DFT results

| compound | symmetry | system | method | remark | result |
|---|---|---|---|---|---|
| Nb | Im-3m | unsupported (110) film with a thickness of 0.23 nm, made, 1-atom-thick layer | RPBE on rescaled r2SCAN geometries | - | N(E<sub>F</sub>) 1.81 states/(eV atom) |
| N on O's site in amorphous In-Ga-Zn oxide (In:Ga:Zn = 3:1:2) | - | at an O site originally bonded to In at 2.08 Å, In at 2.16 Å, In at 2.20 Å, In at 2.28 Å | DD-PBE0 | a learned potential made the glass; not checked against measurements, and a related check on crystals missed; one site in one model | E<sub>c</sub> − ε(+/−) 1.46 eV; ε(+/−) − E<sub>v</sub> 1.64 eV |